Computed values

At the DFT-HSE06 level, Na4CoO3 [Cc] shows a calculated band gap of 2.8 eV.